DFT results

Zr6C (P-31m) by BEEF-vdW -> cell volume per atom 21.2 Å³ per atom